Simulation summary

Calculations on Na2Cu2NpS4 in C2/m, no. 12 with r2SCAN shifted to the HSE06 gap yield a RI (λ = 589 nm, ⊥ ab plane) of 2.55, an index of refraction for b-polarized light (589 nm) of 3.00 and a refractive index n_a at 589 nm of 3.46.